Simulation summary

C interstitial at the Σ27 boundary joining (1 -4 1) and (-11 -4 5) planes of two bcc Mo grains, asymmetric, misorientation 35.4° (site ranked 43 of 67 by stability with a machine-learned interatomic potential (1 = most stable), 0.79 solute atoms/nm²) was studied in r2SCAN, where its minimum C-Mo internuclear distance equals 2.06 Å, its q_Bader(C solute) equals -1.47 e and its carbon solute atomic volume from Voronoi tessellation equals 10.0 Å3.